Computed values

Within PBEsol, matlockite-type BaFCl (P4/nmm, No. 129) (pressure: 4.5 GPa) is found to have a hole mass (harmonic mean over directions) of 1.228 m_e.
Within WC, ordered Ba₀.₈Sr₀.₂O (I4/mmm, No. 139) is found to have a hole mass (harmonic mean over directions) of 0.927 m_e.
Within PBE, rutile tin(IV) oxide ([100], [001] shear strain component = +3.38%) is found to have a hole mass (harmonic mean over directions) of 1.504 m_e.
In2GaAlS6 (P-6m2) was studied in PBEsol (remark: doubtful), where its hole mass (harmonic mean over directions) equals 0.798 m_e.
Within r2SCAN, ordered Al₀.₇₅Ga₀.₂₅As (P-43m, No. 215) ((111) biaxial strain, ε = +1.5%) is found to have a hole mass (harmonic mean over directions) of 0.210 m_e.
Within LDA, ordered Hf₀.₂₅Zr₀.₇₅O₂ (C222, No. 21) (remark: doubtful) is found to have a hole mass (harmonic mean over directions) of 1.146 m_e.
Al₄Ba₂AsP₃ (P2₁, No. 4) was studied in PBE+D4, where its hole mass (harmonic mean over directions) equals 0.610 m_e.
Within LDA, TiHfSr₂O₆ (Amm2, No. 38) (biaxially strained by +3% in the (001) plane, cell otherwise fixed) (remark: doubtful) is found to have a hole mass (harmonic mean over directions) of 1.439 m_e.
Cs2CdPbBr6 (Fm-3m) (+2% biaxial strain in the (001) plane) was studied in PBEsol, where its hole mass (harmonic mean over directions) equals 0.483 m_e, its energy relative to the unstrained cell equals 4.538 meV/atom and its mean in-plane stress, positive in tension equals 0.976 GPa.
Cd2Zn2S3Se (R3m) (+1.5% uniaxial strain along [0001]) was studied in r2SCAN, where its hole mass (harmonic mean over directions) equals 0.425 m_e, its energy relative to the unstrained cell equals 1.440 meV/atom and its uniaxial stress, positive in tension equals 1.454 GPa.
Within PBE, GaCrO₃ (R32, No. 155) ((0001) biaxial strain, ε = +2.25%) (remark: doubtful) is found to have a hole mass (harmonic mean over directions) of 3.525 m_e.
Cs2Pb2ClBr5 (Fmm2) was studied in PBEsol, where its hole mass (harmonic mean over directions) equals 0.220 m_e.
Within revPBE+D3(BJ), Ge₂N₂O (Cmc2₁, No. 36) ((010) biaxial strain, ε = -2%) is found to have a hole mass (harmonic mean over directions) of 1.599 m_e, an energy relative to the unstrained cell of 7.054 meV/atom and a mean in-plane stress, positive in tension of -4.399 GPa.
moissanite-6H (carborundum) was studied in PBE, where its hole mass (harmonic mean over directions) equals 0.620 m_e. When SiC (P63mc) is measured, the hole mass is 1 m_e (6H, single overall value).
cubic PbTiO3 (Pm-3m) was studied in LDA, where its hole mass (harmonic mean over directions) equals 0.398 m_e.
Fe₃InO₆ (R3, No. 146) was studied in LDA, where its hole mass (harmonic mean over directions) equals 1.773 m_e and its largest spin moment on one atom equals 3.943 μB.
Within PBEsol, Hf₂SrBaO₆ (P4/mmm, No. 123) ((110) biaxial strain, ε = +3%) (remark: doubtful) is found to have a hole mass (harmonic mean over directions) of 1.232 m_e and an energy relative to the unstrained cell of 24.58 meV/atom.
ZrHfY₄O₁₀ (Amm2, No. 38) (biaxially strained by +2.25% in the (100) plane, cell otherwise fixed) was studied in PBE, where its hole mass (harmonic mean over directions) equals 1.729 m_e, its energy relative to the unstrained cell equals 15.46 meV/atom and its mean in-plane stress, positive in tension equals 6.879 GPa.
Within PBE, AlBiSc₂O₆ (R3, No. 146) is found to have a hole mass (harmonic mean over directions) of 3.070 m_e, a shear modulus (Hill average) of 64.19 GPa, a Young's modulus (Hill average) of 169.5 GPa, an elastic constant C11 of 274.9 GPa and an elastic constant C12 of 134.7 GPa.
barium hexafluorostannate (R-3, No. 148) ((0001) biaxial strain, ε = -0.75%) was studied in r2SCAN (remark: doubtful), where its hole mass (harmonic mean over directions) equals 7.022 m_e.
cubic aluminium nitride (F-43m, No. 216) (biaxially strained by +2% in the (111) plane, cell otherwise fixed) was studied in GLLB-SC, where its hole mass (harmonic mean over directions) equals 0.716 m_e.
zirconium oxide sulfide (P-4m2, No. 115) was studied in LDA (remark: doubtful), where its hole mass (harmonic mean over directions) equals 3.433 m_e.
HfSn2TiO8 (C2/m) was studied in PBEsol, where its hole mass (harmonic mean over directions) equals 1.686 m_e, its shear modulus (Hill average) equals 97.70 GPa, its Young's modulus (Hill average) equals 253.2 GPa, its Poisson's ratio (Hill average) equals 0.296 and its longitudinal speed of sound in a polycrystal equals 6.967 km/s.
Within LDA, BiInSc₂O₆ (Cm, No. 8) is found to have a hole mass (harmonic mean over directions) of 1.628 m_e.